First-principles data

With PBE+D3(BJ), we obtain for a sheet of skippenite (Bi2Se2Te) in R-3m (1 layer) an energy of cleavage of 0.4 J/m2. Calculations on rhombohedral ZrSnGeSi3N8 in No. 160 with HSE06@PBE yield a theoretical energy band gap of 2.2 eV.